DFT results

trigonal RbLiRhF6(11-20) slab (space group P312, No. 149), 7.9 Å thin film; r2SCAN; ionization energy: 7.04 eV
cubic Hf2MoPd(110) slab (space group Fm-3m, No. 225), 4.6 Å thin film; mTASK (remark: doubtful); density of states within about 0.2 eV of the Fermi level: 0.566 states/eV per atom
MgSn2O5 (space group Cmc21); HSE06; lattice constant a: 3.921 Å; lattice constant b: 10.27 Å; lattice constant c: 10.28 Å
monoclinic In3Ga2As5(100) slab (space group C2, No. 5), 14.0 Å thin film; PBEsol; ionization energy: 4.58 eV
FePt2Ni8, film, in (100) orientation,, about 12 Å thick, orientation given in the ordered crystal's axes, with manganese in place of the outermost platinum; PBEsol; mean distance to the nearest neighbour: 2.421 Å; height between the outermost atoms: 11.41 Å; distance from a replaced site to the nearest atom of the rest of the film: 2.408 Å
Pb2SeTe (space group R3m), (11-20) surface, 4.3 Å film; r2SCAN; surface energy: 0.26 J/m2
rhombohedral Nb3Ti5C8 (space group R3m, No. 160); MACE-MPA-0 (machine-learned potential); shear modulus (Hill average): 193.2 GPa; Young's modulus (Hill average): 473.3 GPa; elastic constant C11: 529.7 GPa; elastic constant C12: 149.5 GPa; elastic constant C13: 177.7 GPa; elastic constant C33: 512.8 GPa
tetragonal Zr2Ti2CrN5(110) slab (space group I4mm, No. 107), 8.7 Å thin film; HSE06 (remark: not the ground state); net moment: 0.26 μB/atom